Task: estimate the r2SCAN+rVV10 result for adsorbed COS on a bare monoclinic HfO2 (-111) surface (undissociated, 0.76 molecules/nm²).
Answer: shortest adsorbate–surface S–Hf distance 2.72 Å, shortest adsorbate–surface C–Hf distance 2.67 Å, shortest adsorbate–surface O–Hf distance 2.20 Å, shortest adsorbate–surface C–O distance 1.33 Å, largest Δd(S-C) on adsorption 0.149 Å and largest Δd(C-O) on adsorption 0.105 Å